Computed values

crystal & space group & theory & hole mass (harmonic mean over directions) [m_e] & shear modulus (Hill average) [GPa] & Young's modulus (Hill average) [GPa] & highest zone-centre vibration of the computed cell [cm⁻¹] & energy of mixing from Na2Al2Po3Te and K2Al2Po3Te in the Fmm2 structure [meV/atom] & Poisson's ratio (Hill average) \\
\hline
Al2 K1 Na1 Po3 Te1 & C2, #5 & GGA-PBEsol & 0.443 & 11.98 & 30.38 & 309.2 & 5.907 & 0.268 \\